DD-RSH-CAM predicts that a Coᵢ center in zinc-blende GaSb in #216 (remark: this charge state isn't settled) has a nearest-neighbour Co–Ga distance, charge state +1 of 2.68 Å.